Calculated properties

Calculations on ZnN6 (C2) (-1.6% biaxial strain in the (001) plane) with DFT-r2SCAN (remark: without LO-TO splitting) yield a maximum zone-center phonon frequency (no LO-TO splitting) of 2237 cm⁻¹.
With DFT-HSE06, we obtain for LaScGe2O7 (C2) (remark: without LO-TO splitting) a maximum zone-center phonon frequency (no LO-TO splitting) of 865 cm⁻¹.